Computed values

Q: What does r2SCAN+D4 give for (C2H10N2)Br2 [C2/m, monoclinic]?
A: The ρ is 2.16 g/cm³ and the signed distance to the hull of all other phases (positive above) is 79 meV per atom.

Q: What does r2SCAN give for B20 TcSi?
A: The average volume per atom is 13.3 Å³ per atom.

Task: estimate the an optimally tuned hybrid result for X2-Sc2SiO5 [C2/c].
Answer: theoretical Eg 7.45 eV

Task: estimate the r2SCAN+rVV10 result for the (100) surface of olivine-type Cd2GeO4 [Pnma].
Answer: E_surf 1.00 J/m^2

Q: What does r2SCAN+rVV10 give for KMo3S3 [P63/m, hexagonal] (wavelength: 633, thickness: 10)?
A: The ΔR between polarizations at 633 nm is 8 points.

Q: What does r2SCAN give for Ni12Ga3Sn [P4/mmm, tetragonal]?
A: The theoretical Eg is 0.00 eV.

Task: estimate the r2SCAN+U result for double perovskite strontium copper tellurate.
Answer: MFP above which phonons contribute half of κL at 300 K from the Boltzmann transport equation with r²SCAN+U 11.7 nm and 4-phonon to total scattering rate ratio τ_4ph⁻¹/τ_tot⁻¹ for heat-carrying modes (phonon BTE, r2SCAN+U, 300 K) 13.1 %

Q: What does r2SCAN give for TiZn2Ge [P4/mmm]?
A: The average volume per atom is 14.7 Å³ per atom.

Task: estimate the r2SCAN+rVV10, from the optical spectrum result for Ba10Ge7O3 [P-6m2, hexagonal].
Answer: free-carrier plasma frequency ωp 0.87 eV

Task: estimate the r2SCAN result for Ca2Pd4In3 [C2/m, monoclinic].
Answer: average volume per atom 21.7 Å³ per atom

Q: What does r2SCAN give for TmIr3Ge7 [R-3c] (wavelength: 920, thickness: 10) (remark: only rough, in a semimetal)?
A: The ratio of the second-largest to the largest principal plasma energy is 1.

Q: What does strained cells' stresses (r2SCAN+rVV10) give for nitratine (nitrate of soda) [R-3c, rhombohedral]?
A: The longitudinal modulus used as AMSET input is 59 GPa.

Task: estimate the r2SCAN's bands fitted to HSE06's (with spin-orbit coupling) result for AgGaSnSe4 [I-4, tetragonal].
Answer: band-gap energy of the bands employed, from HSE06 with spin-orbit coupling (SOC) 1.76 eV

Q: What does r2SCAN+rVV10, from the optical spectrum give for Ca2Ni2Cu [Cmce]?
A: The free-carrier plasma frequency ωp is 3.56 eV.

Q: What does r2SCAN give for TiSnO4 [Cmm2, orthorhombic]?
A: The average volume per atom is 11.3 Å³ per atom.

Q: What does r2SCAN give for TmMoO4 [C2/c, monoclinic] (remark: 4f levels left out)?
A: The theoretical Eg is 0.15 eV.

Task: estimate the a calculation of effective masses (r2SCAN on HSE06's structure, without spin-orbit coupling) result for MgBe2Se3 [Cc].
Answer: energy separation between the CBM and the opposite-spin conduction band edge 0.00 eV, vertical energy gap from the conduction band edge to the next band up 1.57 eV, smallest separation ΔE_min to the next band for near-edge hole states 0.01 eV, hole effective mass in the lightest direction 0.40 m0, effective hole mass mh* along the direction of largest mass 1.58 m0 and splitting between the spin-up and spin-down valence band maxima 0.00 eV

Q: What does r2SCAN give for Mn2Fe5Al [I4/mmm] (wavelength: 633, thickness: 10)?
A: The minimum principal-axis plasma energy ħω_p,min is 2.17 eV, the ratio of the second-largest to the largest principal plasma energy is 1, the reflectance at 633 nm is 65 %, the localized surface plasmon resonance quality factor −ε1/ε2 at 633 nm is 0.20, the perceptual lightness L* is 84 and the a* is -1.

Q: What does r2SCAN give for HfTi3C4 [Pm-3m, cubic]?
A: The a* − b* is -1.0.

Q: What does r2SCAN give for InAlN2 [Pna21, orthorhombic]?
A: The E_form is -0.85 eV atom⁻¹.

Q: What does r2SCAN0 give for YHfF7 [P21, monoclinic]?
A: The theoretical Eg is 10.48 eV.

Q: What does Eliashberg theory (on r2SCAN's linear response, with PBEsol's spin-orbit correction) give for Na3Tl [I4/mmm, tetragonal]?
A: The Sommerfeld constant from r2SCAN with any spin-orbit coupling correction included is 7.45 mJ/(mol K²), the anisotropic Eliashberg Tc (r2SCAN, with any spin-orbit correction) is 0.5 K, the r2SCAN e-ph coupling parameter λ (incl. SOC correction, if any) is 0.51, the r2SCAN superconducting transition temperature from isotropic Eliashberg theory including any spin-orbit correction is 0.4 K, the intrinsic London penetration depth from r²SCAN, with any correction for spin-orbit coupling is 64 nm and the coherence length ξ of the defect-free superconductor from r2SCAN, with any correction for spin-orbit interaction is 1338 nm.

Q: What does r2SCAN give for the (11-1) surface of PbRhTe [P21/c]?
A: The E_surf is 0.76 J/m^2.

Q: What does r2SCAN+rVV10 give for TaSe4 [C2/c, monoclinic]?
A: The modulus of elasticity in shear is 17 GPa and the elastic modulus is 43 GPa.

Q: What does r2SCAN+rVV10 with the gap of HSE06, with independent particles give for InSbSe [Pm, monoclinic]?
A: The 193 nm k value of the film is 2.21 and the Re(ñ) of the film at 193 nm is 1.55.

Task: estimate the rev-vdW-DF2 result for CdSbAs [R3m, rhombohedral].
Answer: theoretical Eg 0.00 eV

Task: estimate the r2SCAN result for the (111) surface of Rh2TaGa [Fm-3m].
Answer: work function φ 5.04 eV

Q: What does HSE06 give for Ca2LaSnN [P4/mmm, tetragonal] (remark: without scattering by electrons; metallic, and in good metals electrons carry most of the heat; the lattice part leaves out scattering by electrons, so may be too high)?
A: The 300 K lattice thermal conductivity (LTC) along a from the Peierls–Boltzmann equation using HSE06 is 2.74 W/m-K, the b-axis lattice thermal conductivity at 300 K (HSE06, phonon BTE) is 2.74 W/m-K, the c-axis lattice thermal conductivity at 300 K from the Boltzmann transport equation with HSE06 is 2.90 W/m-K, the mean phonon thermal conductivity κph at 300 K for isotopically pure material (Boltzmann transport, HSE06) is 2.83 W/m-K and the HSE06 BTE lattice thermal conductivity κL in the best-conducting direction at 300 K is 2.90 W/m-K.

Q: What does r2SCAN give for the (101) surface of Zr2Pd3P3 [Pnma, orthorhombic]?
A: The E_surf is 1.37 J/m^2.

Task: estimate the linear response in PBEsol result for Pb2La4I3 [P-3m1, trigonal].
Answer: electron-phonon coupling constant λ 0.25

Task: estimate the evGW0 result for BeZnSi2P4 [I-4, tetragonal].
Answer: theoretical Eg 2.24 eV

Q: What does G₀W₀@r2SCAN (with r2SCAN's spin-orbit coupling added) give for Rb3LaF6 [P21/c]?
A: The theoretical lowest direct energy gap at the G0W0 level including spin–orbit interaction is 10.15 eV and the theoretical direct QP gap minus fundamental QP gap (G_0W_0, SOC included) is 0.00 eV.